Computed values

trigonal AgMgAlCl₆ [P3̄1c, trigonal]; DFT (r2SCAN); effective mass of electrons: 0.39 m_0
rhombohedral AgAlSiO₄ [R3c, rhombohedral]; DFT (r2SCAN); effective mass of electrons: 0.63 m_0
orthorhombic KLaPaS₄ [Imma, orthorhombic]; r2SCAN+rVV10; effective mass of electrons: 1.70 m_0
monoclinic Sr₃MgRu₂O₉ [P2₁/c, monoclinic]; DFT (r2SCAN); effective mass of electrons: 3.40 m_0
monoclinic CaBeB₂O₅ [P2₁/c, monoclinic]; DFT (r2SCAN); effective mass of electrons: 0.98 m_0
triclinic C₁₃H₁₀ClNO₃S [P1̄, triclinic]; r2SCAN+rVV10; effective mass of electrons: 6.70 m_0
C15H15NO4 [P-1]; r2SCAN+rVV10; effective mass of electrons: 3.00 m_0
monoclinic SrZnAs₂O₇ [P2₁/c, monoclinic]; DFT (r2SCAN); effective mass of electrons: 0.45 m_0
monoclinic Pb₂NpTeO₈ [P2₁/c, monoclinic]; DFT (r2SCAN); effective mass of electrons: 6.80 m_0
monoclinic ordered Sc₀.₁₂₅Ga₀.₈₇₅N [Cm, monoclinic]; DFT (r2SCAN); effective mass of electrons: 0.21 m_0
cubic Na₃AsSe₃ [P2₁3, cubic]; r2SCAN+rVV10; effective mass of electrons: 6.30 m_0
monoclinic AsTeS₃ [P2₁/c, monoclinic]; r2SCAN+rVV10; effective mass of electrons: 0.38 m_0
trigonal TlCrGe₂Cl₈ [P3̄, trigonal]; r2SCAN+U+rVV10; effective mass of electrons: 3.70 m_0
orthorhombic KCu₂VS₄ [Ama2, orthorhombic]; DFT (r2SCAN); effective mass of electrons: 4.50 m_0
C12H8IN3 [P-1]; r2SCAN+rVV10; effective mass of electrons: 7.30 m_0
stannite-type CuZn₂InSe₄; DFT (r2SCAN); effective mass of electrons: 0.10 m_0
trigonal BiTiRuO₆ [P312, trigonal]; DFT (r2SCAN); effective mass of electrons: 2.80 m_0
orthorhombic Dy₂SnS₅ [Pbam, orthorhombic]; DFT (r2SCAN); effective mass of electrons: 0.27 m_0
tetragonal Ba₂FeO₃F [P4/nmm, tetragonal]; r2SCAN+U; effective mass of electrons: 37.00 m_0
Ba3Bi2Se6 [C2/m]; r2SCAN+rVV10; effective mass of electrons: 0.44 m_0
LiTl3Mn2Cl8 [P-3m1]; r2SCAN+U+rVV10; effective mass of electrons: 1.20 m_0
WMoSe4 [P-6m2]; r2SCAN+rVV10; effective mass of electrons: 0.60 m_0
monoclinic Ba₅(AsO₄)₃S [P2₁/m, monoclinic]; DFT (r2SCAN); effective mass of electrons: 6.60 m_0
rhombohedral Mn(H₂PO₂)₂ [R3̄, rhombohedral]; DFT (r2SCAN); effective mass of electrons: 4.00 m_0